Calculated properties

[r²SCAN] Ca4Pd2Au5 (space group P2/m): occupation n_4d per Pd atom = 9.6, palladium 4d band centre (filled states only, Fermi level at zero) = -2.79 eV, occupation n_5d per Au atom = 9.8, gold 5d band centre (filled states only, Fermi level at zero) = -4.57 eV
[r²SCAN] ErPt2Si (space group Pnma): occupation n_5d per Er atom = 2.1, erbium 5d band centre (filled states only, Fermi level at zero) = -3.38 eV, occupation n_5d per Pt atom = 9.0, platinum 5d band centre (filled states only, Fermi level at zero) = -3.98 eV, occupation n_3p per Si atom = 2.9, silicon 3p band centre (filled states only, Fermi level at zero) = -4.53 eV
[r²SCAN] CsRbPdF4 (space group Pmmm): occupation n_5p per Cs atom = 6.0, cesium 5p band centre (filled states only, valence band top at zero) = -6.90 eV, occupation n_4p per Rb atom = 6.0, rubidium 4p band centre (filled states only, valence band top at zero) = -9.26 eV, occupation n_4d per Pd atom = 8.4, palladium 4d band centre (filled states only, valence band top at zero) = -1.50 eV
[r²SCAN] TiPdAuZn (space group F-43m): occupation n_3d per Ti atom = 2.9, titanium 3d band centre (filled states only, Fermi level at zero) = -2.23 eV, occupation n_4d per Pd atom = 9.4, palladium 4d band centre (filled states only, Fermi level at zero) = -3.46 eV, occupation n_5d per Au atom = 9.6, gold 5d band centre (filled states only, Fermi level at zero) = -5.48 eV